Calculated properties

Task: estimate the r²SCAN+rVV10 result for AlN(0001), with OH on three in four of the top Al atoms and H2O on the rest, after adsorbing 8.0 HCl per nm² (1.00 nm² cell) (remark: a rebuilt layer, which a real surface needn't reach; the polar slab has an unscreened field; the starting surface has a lower form).
Answer: number of severed backbonds in the slab cell 9

Q: What does r²SCAN+rVV10 give for rearranged bare monoclinic ZrO<sub>2</sub>(001) after replacement of 5.6 O/nm² with 2 Cl each (cell area 1.07 nm²) (remark: a rebuilt layer, which a real surface needn't reach)?
A: The number of severed backbonds in the slab cell is 5.

Task: estimate the r²SCAN+rVV10 result for pristine a-Al<sub>2</sub>O<sub>3</sub> after substitution of S for 0.9 O/nm² (cell area 1.11 nm²) (remark: one patch of a glass that a learned potential made).
Answer: number of severed backbonds in the slab cell 0

Q: What does r²SCAN+rVV10 give for initially bare Au(100), after adsorbing 11.9 Cl per nm² (1.34 nm² cell) (remark: a rebuilt layer, which a real surface needn't reach)?
A: The number of severed backbonds in the slab cell is 28.

Task: estimate the r²SCAN+rVV10 result for initially bare NiSi(010), in the setting Pnma, whose b is the shortest axis, after adsorbing 3.5 S per nm² (1.13 nm² cell) (remark: a rebuilt layer, which a real surface needn't reach; the starting surface has a lower form).
Answer: number of severed backbonds in the slab cell 4

Q: What does r²SCAN+rVV10 give for GaN (10-10) slab with every top Ga bonded to one OH and every top N to one H, plus 2.0 adsorbed HCl per nm² (cell area 0.99 nm²)?
A: The number of severed backbonds in the slab cell is 0.

Q: What does r²SCAN+rVV10 give for bare TiO<sub>2</sub>-terminated tetragonal SrTiO<sub>3</sub>(001) after adsorption of 0.8 HCl per nm² (cell area 1.21 nm²)?
A: The number of severed backbonds in the slab cell is 0.

Task: estimate the r²SCAN+rVV10 result for restructured a-HfO<sub>2</sub> with F after substituting 2 F for each of 1.7 O atoms per nm² (cell area 1.20 nm²) (remark: a rebuilt layer, which a real surface needn't reach; one patch of a glass that a learned potential made).
Answer: number of severed backbonds in the slab cell 8